Sn₃Pd₂RhY₂La(010) surface (Amm2, #38) (19.4 Å thick) was studied in PBEsol, where its D(E) averaged from about 0.2 eV below to about 0.2 eV above EF equals 0.524 states/eV per atom.
Within r2SCAN+D4, fluorite CaF₂(311) surface (9.8 Å thick) is found to have an electron affinity of 1.09 eV.
ScY₄S₄(110) surface (I4/m, #87) (11.9 Å thick) was studied in HISS, where its D(E) averaged from about 0.2 eV below to about 0.2 eV above EF equals 0.547 states/eV per atom.
K₈Au₄P₂BiSb (Imm2, #44) was studied in LDA (remark: doubtful), where its hole conductivity effective mass (directional harmonic mean) equals 1.031 m_e.
Ag₂ClBr(010) surface (Fmm2, #42) (11.8 Å thick) was studied in HSE06, where its ionisation energy equals 7.01 eV.
Within WC, InNb₄C₂O (P6̄m2, #187) is found to have a D(E) averaged from about 0.4 eV below to about 0.4 eV above EF of 0.450 states/eV per atom.
Within PBEsol, Sr₂TeBr₂(112̄0) surface (P3̄m1, #164) (7.1 Å thick) is found to have an ionisation energy of 4.48 eV.
A neutral Al interstitial in Sr4Mg3Al (P4/mmm) (32-atom cell) was studied in PBEsol, where its D(E) averaged from about 0.4 eV below to about 0.4 eV above EF equals 0.758 states/eV per atom.
A (110) thin film of AuBa₂Sb (roughly 12 angstroms thick, using the ordered phase's crystallographic axes, outermost antimony atoms replaced by phosphorus) was studied in PBEsol, where its electron affinity equals 2.42 eV.
Within HISS, MgRb₂CsBr₅(100) surface (Immm, #71) (7.9 Å thick) is found to have an electron affinity of 1.77 eV.
Within r²SCAN, VTiMnS₄ (Cm, #8) is found to have a D(E) averaged from about 0.2 eV below to about 0.2 eV above EF of 0.284 states/eV per atom, a spin polarization near the Fermi level of 60.02 % and a highest spin magnetic moment among all atomic sites of 4.289 μ_B.
Within HSEsol, Cu₂Ag (P3₁12, #151) is found to have a calculated energy band gap of 0.00 eV.
Within PBEsol, Hg(Cu) in SnCu₂Te₃ (Imm2, #44) (1 out of 10) (remark: doubtful: it relaxed to a cell whose proportions differ from the given one's by over 8%) is found to have a D(E) averaged from about 0.4 eV below to about 0.4 eV above EF of 0.326 states/eV per atom.
Within r²SCAN, a (11-20) film of NiCuAl3 (about 8 Å thick) is found to have a work function Φ of 4.32 eV.
The (0001) surface of Tb2O3 (P-3m1) (5.8 Å film) was studied in HSE06, where its magnetic moment equals 2.40 Bohr magnetons per atom.
A 2D slab of CdPb₂O₂I₂ (C2/m, #12) (2 monolayers) was studied in r²SCAN, where its electron affinity equals 3.07 eV.